Relaxed structures from a DFT study of Al(N(CH3)2)(Me-amd) adsorbed on Al-terminated Ni2Al3(10-11)

They can include metastable forms and reference structures, such as a clean host or a free molecule. Learned potentials proposed many of the starting structures, and made any amorphous part.

A slab (Al97C6H15N3Ni48), relaxed in rev-vdW-DF2 with the first 80 atoms held:
169
Lattice="14.4624 0 0 -5.5086 13.3723 0 0 0 27.5" pbc="T T F"
Al 3.022 0.398 6
Al 11.372 2.069 6
Al 5.26 3.741 6
Al -0.852 5.412 6
Al 7.498 7.084 6
Al 1.386 8.755 6
Al 9.737 10.427 6
Al 3.625 12.099 6
Al 5.679 1.039 6.108
Al 8.526 1.554 6.054
Al -0.432 2.711 6.108
Al 2.414 3.226 6.054
Al 7.918 4.382 6.108
Al 10.764 4.897 6.054
Al 1.806 6.054 6.108
Al 4.652 6.569 6.054
Al 10.156 7.725 6.108
Al -1.46 8.24 6.054
Al 4.044 9.397 6.108
Al 6.891 9.912 6.054
Al -2.068 11.068 6.108
Al 0.779 11.583 6.054
Al 6.283 12.74 6.108
Al -5.333 13.255 6.054
Ni 1.365 1.507 7.418
Ni 9.716 3.178 7.418
Ni 3.604 4.85 7.418
Ni -2.508 6.521 7.418
Ni 5.842 8.193 7.418
Ni -0.27 9.864 7.418
Ni 8.081 11.536 7.418
Ni 1.969 13.207 7.418
Ni 10.133 0.478 7.528
Ni 4.022 2.149 7.528
Ni 12.372 3.821 7.528
Ni 6.26 5.492 7.528
Ni 0.148 7.164 7.528
Ni 8.498 8.835 7.528
Ni 2.386 10.507 7.528
Ni -3.725 12.178 7.528
Al 5.819 0.945 8.839
Al -0.292 2.617 8.839
Al 8.058 4.288 8.839
Al 1.946 5.96 8.839
Al 10.296 7.631 8.839
Al 4.184 9.303 8.839
Al -1.928 10.974 8.839
Al 6.423 12.646 8.839
Al 2.973 0.43 8.892
Al 8.477 1.587 8.946
Al 11.324 2.102 8.892
Al 2.365 3.258 8.946
Al 5.212 3.773 8.892
Al 10.716 4.929 8.946
Al -0.9 5.445 8.892
Al 4.604 6.601 8.946
Al 7.45 7.116 8.892
Al -1.508 8.273 8.946
Al 1.338 8.788 8.892
Al 6.843 9.944 8.946
Al 9.689 10.459 8.892
Al 0.73 11.616 8.946
Al 3.577 12.131 8.892
Al -5.381 13.287 8.946
Ni 10.275 0.383 10.257
Ni 4.163 2.054 10.257
Ni 12.514 3.726 10.257
Ni 6.402 5.397 10.257
Ni 0.29 7.069 10.257
Ni 8.64 8.74 10.257
Ni 2.529 10.412 10.257
Ni -3.583 12.083 10.257
Ni 12.932 1.025 10.366
Ni 6.82 2.696 10.366
Ni 0.708 4.368 10.366
Ni 9.058 6.04 10.366
Ni 2.946 7.711 10.366
Ni -3.166 9.383 10.366
Ni 5.185 11.054 10.366
Ni -0.927 12.726 10.366
Al 10.835 4.839 11.646
Al 4.736 6.519 11.638
Al -1.38 8.184 11.634
Al 6.978 9.855 11.649
Al 0.876 11.519 11.625
Al 5.782 0.97 11.723
Al 8.598 1.497 11.654
Al 2.487 3.16 11.673
Al 8.025 4.301 11.721
Al -0.96 5.492 11.741
Al 1.926 5.986 11.694
Al 10.256 7.648 11.716
Al 4.16 9.326 11.716
Al -1.951 10.981 11.693
Al 6.42 12.667 11.72
Al -5.222 13.215 11.718
Al 2.938 0.468 11.779
Al 11.271 2.118 11.756
Al -0.335 2.628 11.79
Al 5.166 3.803 11.781
Al 7.414 7.135 11.783
Al 1.302 8.807 11.766
Al 9.646 10.49 11.761
Al 3.561 12.151 11.773
Ni 0.816 4.309 13.12
Ni -0.734 12.588 13.124
Ni 6.949 2.563 13.249
Ni 3.526 4.939 13.232
Ni 9.22 5.906 13.222
Ni 3.128 7.62 13.173
Ni -2.993 9.26 13.166
Ni -0.352 9.9 13.247
Ni 5.371 10.928 13.186
Ni 13.132 0.905 13.254
Ni 9.618 3.235 13.265
Ni -2.614 6.59 13.255
Ni 5.764 8.245 13.287
Ni 8.019 11.6 13.309
Ni 1.93 13.224 13.253
Ni 1.318 1.545 13.434
Al 11.37 2.054 14.445
Al 11.049 4.709 14.423
Al -0.842 5.463 14.447
Al 1.744 6.127 14.433
Al 4.906 6.378 14.428
Al -1.227 8.088 14.429
Al 7.161 9.739 14.436
Al -2.123 11.117 14.435
Al 1.024 11.396 14.411
Al 3.126 0.385 14.466
Al 5.766 0.929 14.496
Al 8.776 1.384 14.452
Al 2.495 3.325 14.488
Al 5.181 3.684 14.529
Al 7.808 4.41 14.487
Al 7.513 7.069 14.503
Al 10.089 7.767 14.48
Al 1.4 8.746 14.471
Al 3.986 9.436 14.482
Al 9.777 10.399 14.45
Al 3.657 12.071 14.496
Al 6.207 12.777 14.458
Al -0.531 2.837 14.631
Al -5.146 13.037 14.685
N 4.429 1.139 15.908
Al 1.185 1.77 16.142
C 4.27 2.591 16.211
N 2.775 2.9 16.432
N 0.441 0.058 16.735
H -1.004 12.589 16.789
H 12.992 0.984 16.907
H -3.332 12.235 17.026
C 4.542 0.27 17.107
H 3.099 4.927 17.056
H 6.16 2.672 17.244
H 1.455 4.29 17.315
H 7.519 12.612 17.328
C 13.582 0.195 17.392
C 5.123 3.004 17.413
C 2.524 4.032 17.356
H 5.158 4.095 17.532
C -4.288 12.447 17.517
H 5.49 0.431 17.643
H 9.621 11.494 17.596
H 3.71 0.447 17.808
H 4.777 2.566 18.367
H 2.783 3.781 18.396
H 13.702 0.451 18.46
H -4.105 12.824 18.54

A slab (Al97C6H15N3Ni48), relaxed in rev-vdW-DF2 with the first 80 atoms held:
169
Lattice="14.4624 0 0 -5.5086 13.3723 0 0 0 27.5" pbc="T T F"
Al 3.022 0.398 6
Al 11.372 2.069 6
Al 5.26 3.741 6
Al -0.852 5.412 6
Al 7.498 7.084 6
Al 1.386 8.755 6
Al 9.737 10.427 6
Al 3.625 12.099 6
Al 5.679 1.039 6.107
Al 8.526 1.554 6.054
Al -0.432 2.711 6.107
Al 2.414 3.226 6.054
Al 7.918 4.382 6.107
Al 10.764 4.897 6.054
Al 1.806 6.054 6.107
Al 4.652 6.569 6.054
Al 10.156 7.725 6.107
Al -1.46 8.24 6.054
Al 4.044 9.397 6.107
Al 6.891 9.912 6.054
Al -2.068 11.068 6.107
Al 0.779 11.583 6.054
Al 6.283 12.74 6.107
Al -5.333 13.255 6.054
Ni 1.365 1.507 7.418
Ni 9.716 3.178 7.418
Ni 3.604 4.85 7.418
Ni -2.508 6.521 7.418
Ni 5.842 8.193 7.418
Ni -0.27 9.864 7.418
Ni 8.081 11.536 7.418
Ni 1.969 13.207 7.418
Ni 10.133 0.478 7.528
Ni 4.022 2.149 7.528
Ni 12.372 3.821 7.528
Ni 6.26 5.492 7.528
Ni 0.148 7.164 7.528
Ni 8.498 8.835 7.528
Ni 2.386 10.507 7.528
Ni -3.725 12.178 7.528
Al 5.819 0.945 8.839
Al -0.292 2.617 8.839
Al 8.058 4.288 8.839
Al 1.946 5.96 8.839
Al 10.296 7.631 8.839
Al 4.184 9.303 8.839
Al -1.928 10.974 8.839
Al 6.423 12.646 8.839
Al 2.973 0.43 8.892
Al 8.477 1.587 8.946
Al 11.324 2.102 8.892
Al 2.365 3.258 8.946
Al 5.212 3.773 8.892
Al 10.716 4.929 8.946
Al -0.9 5.445 8.892
Al 4.604 6.601 8.946
Al 7.45 7.116 8.892
Al -1.508 8.273 8.946
Al 1.338 8.788 8.892
Al 6.843 9.944 8.946
Al 9.689 10.459 8.892
Al 0.73 11.616 8.946
Al 3.577 12.131 8.892
Al -5.381 13.287 8.946
Ni 10.275 0.383 10.257
Ni 4.163 2.054 10.257
Ni 12.514 3.726 10.257
Ni 6.402 5.397 10.257
Ni 0.29 7.069 10.257
Ni 8.64 8.74 10.257
Ni 2.529 10.412 10.257
Ni -3.583 12.083 10.257
Ni 12.932 1.025 10.366
Ni 6.82 2.696 10.366
Ni 0.708 4.368 10.366
Ni 9.058 6.04 10.366
Ni 2.946 7.711 10.366
Ni -3.166 9.383 10.366
Ni 5.185 11.054 10.366
Ni -0.927 12.726 10.366
Al 8.602 1.502 11.646
Al 10.851 4.847 11.635
Al -1.381 8.179 11.635
Al 0.856 11.533 11.646
Al 5.777 0.974 11.712
Al -0.322 2.618 11.728
Al 2.492 3.173 11.658
Al 8.041 4.303 11.703
Al 1.934 5.987 11.728
Al 4.735 6.536 11.653
Al 10.263 7.654 11.737
Al 6.991 9.844 11.679
Al -1.948 10.985 11.703
Al -5.271 13.191 11.652
Al 2.919 0.453 11.773
Al 11.292 2.138 11.78
Al 5.17 3.815 11.773
Al -0.927 5.463 11.79
Al 7.413 7.129 11.755
Al 1.293 8.803 11.78
Al 4.132 9.333 11.765
Al 9.663 10.489 11.755
Al 3.526 12.165 11.752
Al 6.375 12.682 11.764
Ni 5.356 10.939 13.124
Ni 6.97 2.601 13.179
Ni 0.875 4.256 13.213
Ni 9.263 5.902 13.197
Ni 5.799 8.25 13.244
Ni -2.96 9.246 13.198
Ni 8.012 11.555 13.244
Ni -0.782 12.623 13.179
Ni 1.854 13.285 13.207
Ni 13.095 0.85 13.294
Ni 1.267 1.563 13.294
Ni 9.617 3.224 13.266
Ni 3.514 4.919 13.294
Ni -2.571 6.563 13.29
Ni 3.171 7.627 13.295
Ni -0.349 9.939 13.266
Al 11.083 4.638 14.397
Al 4.996 6.378 14.408
Al 7.576 7.128 14.436
Al -1.098 8.044 14.397
Al 9.726 10.339 14.436
Al 3.58 12.128 14.41
Al -5.025 13.01 14.407
Al 3.052 0.421 14.486
Al 5.651 1.058 14.5
Al 8.687 1.405 14.463
Al 11.291 1.899 14.472
Al -0.575 2.758 14.467
Al 2.641 3.074 14.45
Al 5.25 3.704 14.486
Al 7.823 4.454 14.45
Al -0.826 5.395 14.518
Al 1.708 6.168 14.467
Al 10.149 7.73 14.511
Al 1.513 8.896 14.472
Al -2.17 11.129 14.45
Al 0.978 11.491 14.464
Al 7.079 9.786 14.598
Al 4.222 9.445 14.685
Al 6.307 12.557 14.683
N 4.91 9.792 16.532
C 6.389 10.249 16.471
N 6.251 11.79 16.53
Al 4.307 11.647 16.792
H 5.046 7.765 17.229
H 8.179 12.435 17.223
H 12.344 0.216 17.443
H 3.47 8.57 17.448
H 7.273 8.596 17.538
C 4.56 8.725 17.487
H 8.254 10.059 17.537
C 7.107 12.521 17.483
H 2.013 13.211 17.465
C 7.219 9.693 17.613
N 3.586 12.139 18.37
H 4.825 8.974 18.526
H 6.977 12.183 18.522
C 2.393 12.958 18.469
H 6.841 9.947 18.62
H 8.095 0.538 19.005
H 1.578 12.438 19.014
H 5.021 11.165 19.577
C 4.115 11.785 19.671
H 3.383 11.21 20.275
H 4.39 12.682 20.266

A slab (Al97C6H15N3Ni48), relaxed in rev-vdW-DF2 with the first 80 atoms held:
169
Lattice="14.4624 0 0 -5.5086 13.3723 0 0 0 27.5" pbc="T T F"
Al 3.022 0.398 6
Al 11.372 2.069 6
Al 5.26 3.741 6
Al -0.852 5.412 6
Al 7.498 7.084 6
Al 1.386 8.755 6
Al 9.737 10.427 6
Al 3.625 12.099 6
Al 5.679 1.039 6.108
Al 8.526 1.554 6.054
Al -0.432 2.711 6.108
Al 2.414 3.226 6.054
Al 7.918 4.382 6.108
Al 10.764 4.897 6.054
Al 1.806 6.054 6.108
Al 4.652 6.569 6.054
Al 10.156 7.725 6.108
Al -1.46 8.24 6.054
Al 4.044 9.397 6.108
Al 6.891 9.912 6.054
Al -2.068 11.068 6.108
Al 0.779 11.583 6.054
Al 6.283 12.74 6.108
Al -5.333 13.255 6.054
Ni 1.365 1.507 7.418
Ni 9.716 3.178 7.418
Ni 3.604 4.85 7.418
Ni -2.508 6.521 7.418
Ni 5.842 8.193 7.418
Ni -0.27 9.864 7.418
Ni 8.081 11.536 7.418
Ni 1.969 13.207 7.418
Ni 10.133 0.478 7.528
Ni 4.022 2.149 7.528
Ni 12.372 3.821 7.528
Ni 6.26 5.492 7.528
Ni 0.148 7.164 7.528
Ni 8.498 8.835 7.528
Ni 2.386 10.507 7.528
Ni -3.725 12.178 7.528
Al 5.819 0.945 8.839
Al -0.292 2.617 8.839
Al 8.058 4.288 8.839
Al 1.946 5.96 8.839
Al 10.296 7.631 8.839
Al 4.184 9.303 8.839
Al -1.928 10.974 8.839
Al 6.423 12.646 8.839
Al 2.973 0.43 8.892
Al 8.477 1.587 8.946
Al 11.324 2.102 8.892
Al 2.365 3.258 8.946
Al 5.212 3.773 8.892
Al 10.716 4.929 8.946
Al -0.9 5.445 8.892
Al 4.604 6.601 8.946
Al 7.45 7.116 8.892
Al -1.508 8.273 8.946
Al 1.338 8.788 8.892
Al 6.843 9.944 8.946
Al 9.689 10.459 8.892
Al 0.73 11.616 8.946
Al 3.577 12.131 8.892
Al -5.381 13.287 8.946
Ni 10.275 0.383 10.257
Ni 4.163 2.054 10.257
Ni 12.514 3.726 10.257
Ni 6.402 5.397 10.257
Ni 0.29 7.069 10.257
Ni 8.64 8.74 10.257
Ni 2.529 10.412 10.257
Ni -3.583 12.083 10.257
Ni 12.932 1.025 10.366
Ni 6.82 2.696 10.366
Ni 0.708 4.368 10.366
Ni 9.058 6.04 10.366
Ni 2.946 7.711 10.366
Ni -3.166 9.383 10.366
Ni 5.185 11.054 10.366
Ni -0.927 12.726 10.366
Al 2.477 3.159 11.623
Al -1.369 8.172 11.632
Al 0.869 11.543 11.638
Al 5.799 0.96 11.705
Al 8.62 1.525 11.654
Al -0.314 2.627 11.711
Al 5.148 3.789 11.74
Al 10.838 4.844 11.714
Al 1.891 5.979 11.712
Al 4.734 6.507 11.658
Al 10.277 7.623 11.722
Al 1.296 8.822 11.749
Al 4.154 9.329 11.704
Al 6.964 9.86 11.669
Al -1.945 11.012 11.708
Al 6.39 12.66 11.736
Al -5.25 13.172 11.668
Al 2.936 0.452 11.784
Al 11.287 2.13 11.757
Al 8.007 4.366 11.834
Al -0.942 5.456 11.757
Al 7.411 7.174 11.761
Al 9.642 10.461 11.787
Al 3.536 12.169 11.772
Ni 13.096 0.905 13.146
Ni 3.061 7.617 13.117
Ni -2.973 9.294 13.106
Ni 6.965 2.585 13.172
Ni 0.907 4.22 13.196
Ni 3.484 4.892 13.213
Ni -0.321 9.927 13.231
Ni 5.344 10.941 13.215
Ni -0.742 12.614 13.206
Ni 1.27 1.542 13.3
Ni 9.694 3.253 13.292
Ni -2.561 6.533 13.295
Ni 5.708 8.237 13.251
Ni 8.008 11.534 13.311
Ni 1.874 13.285 13.284
Ni 9.258 5.929 13.45
Al 5.508 1.173 14.432
Al 8.741 1.427 14.445
Al 11.373 1.978 14.442
Al 2.788 2.975 14.375
Al 5.326 3.908 14.42
Al -0.757 5.433 14.443
Al 7.232 6.868 14.445
Al 10.211 7.846 14.431
Al -1.239 8.112 14.404
Al 1.08 11.393 14.408
Al 2.968 0.281 14.496
Al -0.545 2.772 14.459
Al 1.785 6.073 14.495
Al 4.659 6.489 14.49
Al 1.377 8.713 14.459
Al 3.95 9.439 14.471
Al 7.053 9.707 14.501
Al 9.846 10.526 14.518
Al -2.037 11.049 14.488
Al 3.668 12.148 14.479
Al 6.29 12.735 14.531
Al -5.208 13.137 14.509
Al 7.921 4.158 14.708
Al 11.14 4.671 14.689
N 9.534 9.073 15.867
Al 9.06 5.913 16.042
C 8.085 8.885 16.177
N 7.814 7.39 16.373
N 10.694 5.079 16.703
H -2.484 6.773 16.806
H -3.002 9.078 16.757
H 9.677 3.242 17.05
H 5.822 7.635 17.128
C 10.405 9.115 17.07
H 7.982 10.774 17.203
H 6.538 6.018 17.34
C 11.737 5.872 17.386
C 6.757 7.096 17.368
C 7.669 9.733 17.382
H 11.404 3.251 17.53
C 10.475 3.848 17.5
H -1.8 5.28 17.493
H 6.578 9.744 17.512
H 10.263 10.047 17.639
H 10.208 8.259 17.737
H 8.118 9.405 18.336
H 11.402 6.173 18.396
H 7.063 7.367 18.39
H 10.186 4.099 18.535

A slab (Al97C6H15N3Ni48), relaxed in rev-vdW-DF2 with the first 80 atoms held:
169
Lattice="14.4624 0 0 -5.5086 13.3723 0 0 0 27.5" pbc="T T F"
Al 3.022 0.398 6
Al 11.372 2.069 6
Al 5.26 3.741 6
Al -0.852 5.412 6
Al 7.498 7.084 6
Al 1.386 8.755 6
Al 9.737 10.427 6
Al 3.625 12.099 6
Al 5.679 1.039 6.108
Al 8.526 1.554 6.054
Al -0.432 2.711 6.108
Al 2.414 3.226 6.054
Al 7.918 4.382 6.108
Al 10.764 4.897 6.054
Al 1.806 6.054 6.108
Al 4.652 6.569 6.054
Al 10.156 7.725 6.108
Al -1.46 8.24 6.054
Al 4.044 9.397 6.108
Al 6.891 9.912 6.054
Al -2.068 11.068 6.108
Al 0.779 11.583 6.054
Al 6.283 12.74 6.108
Al -5.333 13.255 6.054
Ni 1.365 1.507 7.418
Ni 9.716 3.178 7.418
Ni 3.604 4.85 7.418
Ni -2.508 6.521 7.418
Ni 5.842 8.193 7.418
Ni -0.27 9.864 7.418
Ni 8.081 11.536 7.418
Ni 1.969 13.207 7.418
Ni 10.133 0.478 7.528
Ni 4.022 2.149 7.528
Ni 12.372 3.821 7.528
Ni 6.26 5.492 7.528
Ni 0.148 7.164 7.528
Ni 8.498 8.835 7.528
Ni 2.386 10.507 7.528
Ni -3.725 12.178 7.528
Al 5.819 0.945 8.839
Al -0.292 2.617 8.839
Al 8.058 4.288 8.839
Al 1.946 5.96 8.839
Al 10.296 7.631 8.839
Al 4.184 9.303 8.839
Al -1.928 10.974 8.839
Al 6.423 12.646 8.839
Al 2.973 0.43 8.892
Al 8.477 1.587 8.946
Al 11.324 2.102 8.892
Al 2.365 3.258 8.946
Al 5.212 3.773 8.892
Al 10.716 4.929 8.946
Al -0.9 5.445 8.892
Al 4.604 6.601 8.946
Al 7.45 7.116 8.892
Al -1.508 8.273 8.946
Al 1.338 8.788 8.892
Al 6.843 9.944 8.946
Al 9.689 10.459 8.892
Al 0.73 11.616 8.946
Al 3.577 12.131 8.892
Al -5.381 13.287 8.946
Ni 10.275 0.383 10.257
Ni 4.163 2.054 10.257
Ni 12.514 3.726 10.257
Ni 6.402 5.397 10.257
Ni 0.29 7.069 10.257
Ni 8.64 8.74 10.257
Ni 2.529 10.412 10.257
Ni -3.583 12.083 10.257
Ni 12.932 1.025 10.366
Ni 6.82 2.696 10.366
Ni 0.708 4.368 10.366
Ni 9.058 6.04 10.366
Ni 2.946 7.711 10.366
Ni -3.166 9.383 10.366
Ni 5.185 11.054 10.366
Ni -0.927 12.726 10.366
Al 10.838 4.838 11.65
Al 4.731 6.521 11.641
Al -1.377 8.195 11.65
Al 6.988 9.847 11.636
Al -5.259 13.201 11.641
Al 5.775 0.975 11.735
Al 8.613 1.486 11.692
Al -0.319 2.634 11.709
Al 2.492 3.173 11.662
Al 8.031 4.297 11.729
Al 1.92 5.978 11.709
Al 10.27 7.649 11.73
Al 4.149 9.322 11.721
Al -1.946 10.995 11.728
Al 0.875 11.528 11.692
Al 3.523 12.167 11.715
Al 6.392 12.672 11.721
Al 2.916 0.455 11.758
Al 11.285 2.134 11.785
Al 5.167 3.817 11.758
Al -0.937 5.469 11.787
Al 7.419 7.129 11.779
Al 1.293 8.812 11.784
Al 9.665 10.483 11.779
Ni 5.389 10.917 13.129
Ni 13.097 0.895 13.201
Ni 6.96 2.58 13.195
Ni 0.869 4.26 13.226
Ni 9.243 5.911 13.214
Ni 3.129 7.607 13.201
Ni -2.977 9.261 13.214
Ni -0.766 12.64 13.195
Ni 1.885 13.263 13.169
Ni 1.254 1.581 13.266
Ni 9.585 3.183 13.338
Ni 3.492 4.924 13.266
Ni -2.585 6.573 13.297
Ni 5.777 8.234 13.272
Ni -0.325 9.983 13.338
Ni 8.018 11.58 13.272
Al 3.675 12.064 14.344
Al 3.041 0.441 14.441
Al -0.592 2.765 14.449
Al 5.227 3.706 14.441
Al 11.057 4.647 14.409
Al 1.694 6.18 14.449
Al 4.927 6.375 14.419
Al -1.117 8.065 14.409
Al 7.138 9.746 14.437
Al -5.049 13.075 14.419
Al 11.267 1.917 14.481
Al 2.643 3.072 14.463
Al 7.811 4.429 14.473
Al -0.842 5.405 14.511
Al 7.531 7.076 14.491
Al 10.109 7.756 14.493
Al 1.487 8.91 14.48
Al 4.066 9.434 14.509
Al 9.756 10.399 14.491
Al -2.152 11.149 14.473
Al 6.256 12.705 14.509
Al 5.681 1.038 14.602
Al 8.54 1.398 14.678
Al 0.927 11.629 14.677
C 6.404 0.553 16.474
N 7.889 1.021 16.528
N 1.025 12.374 16.527
Al 2.953 12.545 16.758
H 7.689 2.994 17.348
H -0.878 11.815 17.347
H 9.312 2.276 17.429
H 0.398 10.581 17.424
C 8.238 2.052 17.526
C 0.201 11.66 17.524
H 4.551 0.738 17.56
C 5.587 1.101 17.631
H 5.533 2.198 17.561
H 10.488 0.342 18.445
H 2.624 10.222 18.439
N 3.655 12.068 18.361
H 5.979 0.837 18.629
H 8.051 1.723 18.56
H 4.395 10.071 18.576
H 0.437 11.955 18.558
H 5.783 12.129 18.577
C 3.524 10.706 18.849
C 4.868 12.697 18.852
H 3.441 10.685 19.954
H 4.855 12.779 19.957
